* diamond cubic Si (Fd-3m), Sb on Si's site next to interstitial N, charge +1, Cs symmetry, local vibrational mode: the 2nd highest of 2: PBEsol at r²SCAN's lattice harmonic frequency calculated in the 64-atom host supercell with one k-point 769 cm⁻¹
* α-cristobalite SiO₂(101) with a surface NH₂ density of 4.9 nm⁻², band of the umbrella of CH3 bonded to C (3 modes per cell) at the reacting site after the step N-H* + Hf(NEtMe)4 → N-Hf(NEtMe)3* + HNEtMe, cell covering 1.6 square nanometres: rev-vdW-DF2 (remark: such values missed their lab check in r2SCAN+rVV10; one of several forms of this termination; the product may have lower forms) intensity-weighted mean harmonic frequency 1353 cm⁻¹
* monoclinic HfO₂, Mg–C defect pair (MgHf–CO), charge +2, at a 3-fold site of O, C1 symmetry, local vibrational mode: the 3rd highest of 3: HSE06 at r²SCAN's lattice (remark: its lab check passed, but had no case like this; may lie within the host's longitudinal optical band) wave number within the harmonic approximation 855 cm⁻¹
* β-Si3N4 (P63/m), Ge on Si's site next to interstitial H, charge +1, C1 symmetry, local vibrational mode: the 2nd highest of 4, a bend or wag of H across its bond to N: DFT (r2SCAN) wave number within the harmonic approximation 1403 cm⁻¹, ν̃_harm (¹⁴N → ¹⁵N at an N 1.07 Å from the defect H) 1401 cm⁻¹